Decohesion at a (0001) layer of scandium atoms substituting for ruthenium in ruthenium (Ru) in P63/mmc, no. 194 (3.95 Sc per nm² or 1 per 4 primitive cells of the plane, neutral cell, cut between atomic planes 2.13 Å apart) was studied in PBEsol on rescaled r²SCAN geometries (remark: the same calculation in r2SCAN missed its lab check), where its E_seg per Sc atom (bulk → relaxed cleavage surface, negative values weaken cohesion) equals -1.31 eV and its relative change in relaxed cleavage energy compared with the pristine crystal equals -13.7 %.